Computed values

| Formula | Symmetry | Case | Method | Result | experiment |
|---|---|---|---|---|---|
| O$_{5}$Ta$_{2}$ | Cmmm, #65 | - | PBEsol | calculated widest gap near the Fermi level 2.180 eV; calculated gap between filled and empty levels 2.180 eV | O5Ta2 (phase not stated): band gap = 3.9 eV |
| IrRuSi$_{2}$(110) | P4/mmm, #123 | slab thickness = 10.5 Å | r2SCAN | surface energy 0.55 J/m² | - |
| β-CSi(110) | - | 15.4-Å-thick slab passivated with hydrogen | PBEsol | calculated smallest direct gap 1.574 eV | bulk CSi (cubic, F-43m): smallest direct gap = 6.0 eV (300 K) |
| N$_{4}$NbTi$_{2}$Zr(11$\bar{2}$0) | R3m, #160 | slab thickness = 4.6 Å | MACE-MPA-0 (machine-learned potential) | surface energy 2.44 J/m² | - |